DFT results

- Ta₃W₅ (space group Cmmm): LDA N(E) within ~0.2 eV of EF 0.472 states/eV per atom
- ZrC (space group P6/mmm), on the lattice of ZrO: r2SCAN N(E) within ~0.2 eV of EF 0.627 states/eV per atom
- MoZn₄ (space group Im-3m): optB86b-vdW+SOC N(E) within ~0.2 eV of EF 0.681 states/eV per atom, maximum spin magnetic moment on a single atom 1.225 μB, largest orbital moment magnitude on any atom 0.011 μB
- MnCuAl (space group P4/nmm): SCAN N(E) within ~0.2 eV of EF 0.632 states/eV per atom
- PdCu₂Ag (space group P4/mmm), on the lattice of PdCu2In: PBEsol (remark: doubtful) N(E) within ~0.2 eV of EF 0.317 states/eV per atom
- VNi₂Zn (space group P4/mmm): r2SCAN N(E) within ~0.2 eV of EF 0.602 states/eV per atom, mean carrier speed at the Fermi energy 3.989 10⁵ m/s
- eta-AuSn4 (space group Ccce), -1.6% biaxial strain in the (010) plane: r2SCAN N(E) within ~0.2 eV of EF 0.404 states/eV per atom, average of the two in-plane principal stresses (tension taken as positive) -1.707 GPa
- VCuNi (space group P-6m2): HISS N(E) within ~0.2 eV of EF 0.330 states/eV per atom, mean carrier speed at the Fermi energy 6.499 10⁵ m/s
- GaAlNAs (space group P3m1): r2SCAN N(E) within ~0.2 eV of EF 0.064 states/eV per atom
- PtNiGeSi (space group Pmm2), at 7.5 GPa: WC N(E) within ~0.2 eV of EF 0.238 states/eV per atom, mean carrier speed at the Fermi energy 6.262 10⁵ m/s
- PbSc₂RuO₆ (space group R3), +2% biaxial strain in the (0001) plane, other dimensions held: PBEsol N(E) within ~0.2 eV of EF 0.484 states/eV per atom, spin polarization near the Fermi level -99.48 %, maximum spin magnetic moment on a single atom 1.177 μB, strain-induced change in total energy 11.27 meV atom⁻¹, average of the two in-plane principal stresses (tension taken as positive) 6.952 GPa
- NbPd₂Zn₃ (space group P4mm): PBEsol N(E) within ~0.2 eV of EF 0.485 states/eV per atom, VRH shear modulus G 57.98 GPa, E_VRH 153.9 GPa, elastic tensor component C11 220.5 GPa, elastic tensor component C12 116.9 GPa, elastic tensor component C13 126.8 GPa
- Hf₂C (space group P-3m1): HSE06 N(E) within ~0.2 eV of EF 0.493 states/eV per atom, mean carrier speed at the Fermi energy 4.287 10⁵ m/s
- CuBiOTe (space group P4/nmm), -1.5% uniaxial strain along [100]: v2-sregTM N(E) within ~0.2 eV of EF 0.075 states/eV per atom
- YScPdPt (space group Amm2), on the lattice of YScPdCu: PBEsol N(E) within ~0.2 eV of EF 0.706 states/eV per atom, mean carrier speed at the Fermi energy 4.063 10⁵ m/s, Drude plasma energy ħω_p averaged over directions 4.309 eV, directionally averaged resistivity–mean free path product 12.48 10⁻¹⁶ Ω m²
- Ga₂NP (space group P3m1): WC (remark: doubtful: the average over energy may be far from the value at the Fermi level itself, and can even change the other way) N(E) within ~0.2 eV of EF 0.087 states/eV per atom